With MACE-MPA-0 (machine-learned potential), we obtain for the L21 SnMnNi$_{2}$(110) surface (d$_{slab}$ = 6.4 Å) a γ$_{surf}$ of 1.3 J/m2.
With PBEsol, we obtain for a (110)-oriented surface of CrCo$_{2}$ intermetallic (I4/mmm) (d$_{slab}$ = 10.4 Å) (remark: doubtful) a γ$_{surf}$ of 3.5 J/m2.
With LDA, we obtain for the (100) surface of TiSi (Cmmm) (9.0 Å film) (remark: doubtful: it includes the strain energy of another functional's geometry) a γ$_{surf}$ of 1.9 J/m2.
Calculations on the (110) surface of B2 MgLa (Pm-3m) (14.0 Å film) with PBE yield a γ$_{surf}$ of 0.8 J/m2.
Calculations on the (11-20) surface of Li2Zn (R3m) (7.1 Å film) with PBE yield a γ$_{surf}$ of 0.5 J/m2.
With PET-OMat-S (machine-learned potential), we obtain for the ordered Zr$_{0.5}$Ti$_{0.5}$N(10$\bar{1}$0) surface (R$\bar{3}$m) (d$_{slab}$ = 4.5 Å) a γ$_{surf}$ of 2.5 J/m2.
Calculations on a (100)-oriented surface of tungsten vanadium oxide (WVO$_{4}$) (Cmmm) (d$_{slab}$ = 13.3 Å) with PET-OMat-S (machine-learned potential) yield a γ$_{surf}$ of 1.7 J/m2.
With PET-OMAD-S (machine-learned potential), we obtain for a (11$\bar{2}$0)-oriented surface of strontium nitride (Sr$_{2}$N) (R$\bar{3}$m) (d$_{slab}$ = 5.7 Å) a γ$_{surf}$ of 0.5 J/m2.
With r²SCAN+rVV10, we obtain for a (001)-oriented surface of cadmium oxide (CdO) (P4$_{2}$/mnm) (d$_{slab}$ = 3.6 Å) a γ$_{surf}$ of 1.1 J/m2. In the lab, CdO (Fm-3m) shows a mean surface energy of 0.5 J/m² (rough surface enthalpy from heat of dissolution of powder, heat of solution calorimetry).
With MACE-MPA-0+D3(BJ) (machine-learned potential), we obtain for the layered NbLiO$_{2}$(11$\bar{2}$0) surface (d$_{slab}$ = 4.3 Å) a γ$_{surf}$ of 2.0 J/m2.
Calculations on the (110) surface of rock-salt TiC (Fm-3m) (9.2 Å film) with PBEsol (remark: doubtful: it includes the strain energy of another functional's geometry) yield a γ$_{surf}$ of 3.9 J/m2. Experimentally, TiC (Fm-3m) has a mean surface energy of 1.19 J/m² (polycrystal).
With PBEsol, we obtain for the (100) surface of RuPdGe2 (P21) (4.9 Å film) (remark: doubtful: it includes the strain energy of another functional's geometry) a γ$_{surf}$ of 1.3 J/m2.
With PET-OMAD-S (machine-learned potential), we obtain for the TiGeO$_{4}$(010) surface (Cmmm) (d$_{slab}$ = 9.8 Å) a γ$_{surf}$ of 1.2 J/m2.
With PBE, we obtain for the WC-type TaN(11$\bar{2}$0) surface (d$_{slab}$ = 4.4 Å) a γ$_{surf}$ of 3.1 J/m2.
Calculations on a (11$\bar{2}$0)-oriented surface of tantalum indium sulfide (TaInS$_{2}$) (P$\bar{6}$m2) (d$_{slab}$ = 8.2 Å) with PBE (remark: doubtful: it includes the strain energy of another functional's geometry) yield a γ$_{surf}$ of 1.1 J/m2.
Calculations on a (110)-oriented surface of MnFe intermetallic (P4/mmm) (d$_{slab}$ = 3.4 Å) with MEAM (force field) yield a γ$_{surf}$ of 1.8 J/m2.
With PBEsol, we obtain for the (001) surface of In (Fm-3m) (7.0 Å film) a γ$_{surf}$ of 0.4 J/m2. When In (I4/mmm) is measured, the mean surface energy is 0.63 J/m² (generally measured just below the melting point).
Calculations on the (110) surface of zinc-blende InSb (F-43m) (7.0 Å film) with LDA (remark: doubtful: it includes the strain energy of another functional's geometry) yield a γ$_{surf}$ of 0.5 J/m2.
With r²SCAN, we obtain for a (11$\bar{2}$0)-oriented surface of copper chromium selenide (CuCrSe$_{2}$) (R3m) (d$_{slab}$ = 5.5 Å) (remark: doubtful: it includes the strain energy of another functional's geometry) a γ$_{surf}$ of 0.6 J/m2.
With PET-MAD-S 1.6 (machine-learned potential), we obtain for the (11-20) surface of Ta6C2N (P312) (10.8 Å film) a γ$_{surf}$ of 3.7 J/m2.
Calculations on a (100)-oriented surface of vanadium tungsten nitride (VWN$_{2}$) (Imm2) (d$_{slab}$ = 4.2 Å) with r²SCAN (remark: doubtful: it includes the strain energy of another functional's geometry) yield a γ$_{surf}$ of 3.0 J/m2.
With AM05, we obtain for the ordered W$_{0.5}$Mo$_{0.5}$Si$_{2}$(010) surface (Cmmm) (d$_{slab}$ = 15.7 Å) (remark: doubtful: it includes the strain energy of another functional's geometry) a γ$_{surf}$ of 2.8 J/m2.
Calculations on the (001) surface of Pt2Mo-type VNi2 (Immm) (7.5 Å film) with PBE (remark: doubtful: it includes the strain energy of another functional's geometry) yield a γ$_{surf}$ of 2.7 J/m2.
Calculations on the (111) surface of LuGa3 (Pm-3m) (12.0 Å film) with PBEsol yield a γ$_{surf}$ of 1.1 J/m2.
With MACE-MPA-0 (machine-learned potential), we obtain for the half-Heusler MnNiSb(110) surface (d$_{slab}$ = 8.4 Å) a γ$_{surf}$ of 1.1 J/m2.
Calculations on the L12 Pd$_{3}$Au(111) surface (d$_{slab}$ = 6.8 Å) with PET-OMat-S (machine-learned potential) yield a γ$_{surf}$ of 1.2 J/m2.
Calculations on a (001)-oriented surface of ZnBi intermetallic (Pbca) (d$_{slab}$ = 8.3 Å) with PET-OMAD-S (machine-learned potential) yield a γ$_{surf}$ of 0.2 J/m2.
Calculations on the MoGeSi(110) surface (I4mm) (d$_{slab}$ = 11.4 Å) with MACE-MPA-0 (machine-learned potential) yield a γ$_{surf}$ of 1.5 J/m2.
With PBEsol, we obtain for a (010)-oriented surface of platinum palladium germanide (PtPdGe$_{2}$) (Pmc2$_{1}$) (d$_{slab}$ = 6.1 Å) a γ$_{surf}$ of 1.8 J/m2.
Calculations on the (11-20) surface of LaY (P-6m2) (7.2 Å film) with PBEsol yield a γ$_{surf}$ of 0.9 J/m2.
With EAM (force field), we obtain for a (11$\bar{2}$0)-oriented surface of TiCuAl$_{3}$ intermetallic (P3m1) (d$_{slab}$ = 4.2 Å) a γ$_{surf}$ of 1.0 J/m2.
Calculations on a (10$\bar{1}$0)-oriented surface of zirconium titanium nitride (ZrTi$_{2}$N$_{3}$) (P$\bar{3}$m1) (d$_{slab}$ = 5.3 Å) with PET-OMAD-S (machine-learned potential) yield a γ$_{surf}$ of 3.0 J/m2.